a-In–Ga–Zn–O with cation ratio In:Ga:Zn = 2:1:1, O atom (bonded to 3 In; 3.78 Å from the defect) at an O vacancy holding two H (charge 0; as two H on metals; the missing O was bonded to 3 In and 1 Zn; nearest metals In at 2.0 Å, In at 2.2 Å, In at 2.3 Å, Zn at 3.1 Å and Ga at 3.6 Å) / LAK on r2SCAN geometries (remark: such values missed their lab check; a learned potential made the glass) / nuclear quadrupole coupling constant C_Q of ¹⁷O: 4.77 MHz
reconstructed clean β-Ga2O3(010) surface after adsorption of 7.3 HBr molecules per nm², 1.37 nm² cell / r2SCAN+rVV10 (remark: a rebuilt layer, which a real surface needn't reach) / mean Bader charge of added Br bonded to 1 Ga: -0.53 e / average Br–Ga bond length of added Br bonded to 1 Ga: 2.347 Å
H3O⁺-promoted acid hydrolysis of the Si–N bond at the SiF2-NH unit of the silicon nitride model ring SiF2NH(SiH2NH)2 in water, 3 further explicit waters, etchant at 1 mol/L, associative path / ωB97M-V/SMD//B3LYP-D4 (remark: this method missed its lab check; ωB97M-V's Si-N barriers are far below those from measured etch rates) / gas-phase electronic term ΔE‡_gas of the Gibbs energy of activation at 25 °C: -29.7 kJ mol⁻¹ / implicit-solvent correction to the activation free energy at 25 °C: 11.2 kJ mol⁻¹ / zero-point component ΔE_ZPE of the Gibbs activation energy at 25 °C: 13.5 kJ mol⁻¹ / thermal contribution to the activation enthalpy (excluding zero-point energy) at 25 °C: -7.7 kJ mol⁻¹ / entropic contribution (−TΔS‡) to the Gibbs free energy of activation at 25 °C: 71.1 kJ mol⁻¹
reaction Al(N(CH3)2)2(CH3)* → Al(N(CH3)2)(CH3)* + N(CH3)2* on Al-terminated Al3Ta(110) / harmonic transition-state theory on rev-vdW-DF2 (remark: this method missed its lab check on barriers) / log10 of the forward rate constant in s⁻¹ at 200 °C: 4.1 / log10 of the forward rate constant in s⁻¹ at 300 °C: 5.6 / log10 of the forward rate constant in s⁻¹ at 400 °C: 6.8 / log10 of the reverse rate coefficient in s⁻¹ per surface site at 300 °C, for unit coverages of the reacting species: 6.6 / log10 of the probability of reaction per surface impingement from the gas at 300 °C: 0.0